Crystal & Case & Functional & Remark & Shortest lattice parameter [Å] & Middle lattice parameter [Å] & Longest lattice parameter [Å] & Formula unit volume Vfu [Å³] & Largest displacement magnitude u_max from ideal positions [Å] \\
\hline
In-substituted anatase TiO2 with 2 In on the Ti sublattice and 1 vacancy on the O sublattice per 24 f.u. & lowest arrangement found, stress-free, space group Pm & r2SCAN+rVV10 & not checked against measurements & 3.775 & 3.780 & 9.737 & 34.73 & 0.58 \\